Calculated properties

Task: estimate the HSE06 ΔSCF on r2SCAN+rVV10 geometries result for a Ru atom (in a molecule with no bond to the surface; bonded to 10 C) of intact adsorbed RuCp2 on a-SiO2 (4.1 OH/nm²) (areal coverage of 0.69 per square nanometer) (remark: its lab check passed, but had no case like this; one small patch, and a learned potential made the glass; the surface is metastable, as it has a lower form; its calibration, in a metal, may not carry over; less sure for a transition metal in a compound).
Answer: Ru 3d5/2 binding energy (referenced to the vacuum level of the adsorbate-free surface, calibrated to one measured line) 286.02 eV

Q: What does PBEsol ΔSCF on r2SCAN+rVV10 geometries give for a surface Ru atom (bonded to O and 9 Ru, and to S of the adsorbate; 1.1 Å below the adsorbate-free surface's top heavy atom; one of 2 alike) beside reacted SOCl2 (split into OS (on Ru) and 2 × Cl (on Ru)) on Ru(0001), with a quarter layer of O in hcp hollows (2×2) (coverage 0.99 per nm²) (remark: other products may be lower)?
A: The Fermi-referenced Ru 3d5/2 XPS binding energy calibrated to a single measured peak is 280.08 eV and the Ru 3d5/2 chemical shift referenced to the substrate's own Ru 3d5/2 line is 0.08 eV.

Q: What does r2SCAN ΔSCF on r2SCAN+rVV10 geometries give for a surface Ru atom (bonded to 6 Al and 4 Ru, and to O of the adsorbate; level with the adsorbate-free surface's top heavy atom) beside intact adsorbed MoOCl4 on RuAl(110) (clean surface) (areal coverage of 1.00 per square nanometer) (remark: its lab check passed, but had no case like this; its calibration, in a metal, may not carry over; at best metastable, as a reacted form is lower)?
A: The Fermi-referenced Ru 3d5/2 XPS binding energy calibrated to a single measured peak is 278.53 eV.

Q: What does HSE06 ΔSCF on r2SCAN+rVV10 geometries give for a Ru atom (bonded to 10 C) of intact adsorbed RuCp2 on hydroxylated monoclinic HfO2(-111), with 2.3 terminal OH and 2.3 bridging OH per nm² (coverage 0.76 per nm²) (remark: its lab check passed, but had no case like this; its calibration, in a metal, may not carry over; less sure for a transition metal in a compound)?
A: The Ru 3d5/2 binding energy (referenced to the vacuum level of the adsorbate-free surface, calibrated to one measured line) is 285.49 eV.

Q: What does RPBE ΔSCF on r2SCAN+rVV10 geometries give for a Ru atom (in C10H10Ru; bonded to H and 9 C, and to Si of the surface) of reacted RuCp2 (rearranged) on bare NiSi(010), in the setting Pnma, whose b is the shortest axis (coverage 0.89 per nm²) (remark: its lab check passed, but had no case like this; the thin slab distorts; the surface is metastable, as it has a lower form; its calibration, in a metal, may not carry over; other products may be lower; less sure for a transition metal in a compound)?
A: The Fermi-referenced Ru 3d5/2 XPS binding energy calibrated to a single measured peak is 280.97 eV.